Simulation summary

Formula; Functional; Remark; log10 k_des (s⁻¹) at 200 °C; log10 k_des (s⁻¹) at 300 °C; log10 k_des (s⁻¹) at 400 °C
SiH3OH* on Mo(111); detailed balance with unit sticking on rev-vdW-DF2; this method missed its lab check on binding energies; -2.7; 0.7; 3.0